Simulation summary

Formula	Case	Method	Remark	Adsorption energy before reaction (negative if bound) [eV]	Reaction energy (from the separated reactants to the product) [eV]
Si0.5Ge0.5(100) 2×1 with a single H bonded to each dimer atom	etch step (*Si)2(*SiH)GeH + HF(g) → (*Si)(*SiH)GeHF + *SiH (HF breaking the Ge-Si back bond), bonded neighbors of one Ge in the initial state: H (1.54 Å), Si (2.40 Å), Si (2.41 Å), Si (2.44 Å), lateral cell area 1.22 nm²	HSE06-D3(BJ)//r2SCAN+rVV10	not checked against measurements; one random arrangement of the alloy	-0.19	0.44